At the r²SCAN level, NiSi64 (No. 215) (remark: has imaginary modes) shows a high-frequency dielectric constant of 12.5, an index of refraction (n) of 3.53, a birefringence Δn of 0.000, a normal-incidence reflectance below the band gap of 0.312, an electronic dipole polarizability of 244 Å³ per formula unit and a maximum polar-mode LO frequency ωLO of 515 cm-1.